Computed values

We ran r2SCAN+rVV10 on melt-quenched amorphous SiO1.56N0.3 (remark: a learned potential made the glass; the cells have voids; this method failed its lab check; its conductivities tend to be low) and found that its κ_AF at 300 K is 0.993 W/(m K) and its coefficient of thermal diffusivity at 300 K is 0.572 mm²/s.

When melt-quenched amorphous In2O3-SnO2-Ga2O3-ZnO (molar ratio 21.2:37:15.8:26) is calculated with r2SCAN+rVV10 (remark: a learned potential made the glass; this method failed its lab check; its conductivities tend to be low), the κ_AF at 300 K is 0.806 W/(m K) and the coefficient of thermal diffusivity at 300 K is 0.315 mm²/s.

We ran r2SCAN+rVV10 on amorphous Al82La18 oxide (remark: a learned potential made the glass; this method failed its lab check; its conductivities tend to be low) and found that its κ_AF at 300 K is 1.12 W/(m K) and its coefficient of thermal diffusivity at 300 K is 0.477 mm²/s.

We ran r2SCAN+rVV10 on melt-quenched amorphous HfO2-TiO2-La2O3-SiO2 (molar ratio 46.2:38.5:9.9:5.5) (remark: a learned potential made the glass; this method failed its lab check; its conductivities tend to be low) and found that its κ_AF at 300 K is 0.799 W/(m K) and its coefficient of thermal diffusivity at 300 K is 0.327 mm²/s.

When melt-quenched amorphous B0.1C0.64H0.26 (2.076 g/cc) is calculated with r2SCAN+rVV10 (remark: a learned potential made the glass; this method failed its lab check; its conductivities tend to be low), the κ_AF at 300 K is 1.43 W/(m K) and the coefficient of thermal diffusivity at 300 K is 0.754 mm²/s.

We ran r2SCAN+rVV10 on amorphous Ge42S58 (remark: a learned potential made the glass; this method failed its lab check; its conductivities tend to be low) and found that its κ_AF at 300 K is 0.238 W/(m K) and its coefficient of thermal diffusivity at 300 K is 0.161 mm²/s.

We ran r2SCAN+rVV10 on melt-quenched amorphous Sb55Se18Te16Ga11 (remark: a learned potential made the glass; this method failed its lab check; its conductivities tend to be low) and found that its κ_AF at 300 K is 0.153 W/(m K) and its coefficient of thermal diffusivity at 300 K is 0.119 mm²/s.

When melt-quenched amorphous S63Sb37 is calculated with r2SCAN+rVV10 (remark: a learned potential made the glass; this method failed its lab check; its conductivities tend to be low), the κ_AF at 300 K is 0.208 W/(m K) and the coefficient of thermal diffusivity at 300 K is 0.147 mm²/s.